Simulation summary

When ordered CaLi<sub>4</sub>As<sub>0.5</sub>P<sub>1.5</sub> [Pm] is calculated with PBEsol, the mean P–neighbor distance (10 nearest neighbors) is 2.731 angstrom and the mean As–neighbor distance (10 nearest neighbors) is 2.762 angstrom.